Crystal	Symmetry	Functional	Remark	Formation enthalpy [eV per atom]
Heusler MnRh$_2$Sn	Fm-3m	GGA-PBEsol	-	-0.4
GaZnInO4	R3m	r²SCAN	-	-1.9
Cs$_3$NbO$_8$	I-42m	r²SCAN	-	-1.5
Mg$_2$PbZnTe$_4$	R3m	MACE-MPA-0 (machine-learned potential)	-	-0.6
ordered Ge$_{0.8125}$Si$_{0.1875}$	P3m1	MACE-MPA-0 (machine-learned potential)	-	0.0
BaSrDyTaO6	F-43m	GGA-PBE	-	-3.1
ZnOsAs$_2$	R3m	GGA-PBE	doubtful: it includes the strain energy of another functional's geometry	0.4
Co$_4$NiSi$_{10}$	I4/mmm	GGA-PBE	doubtful: it includes the strain energy of another functional's geometry	-0.4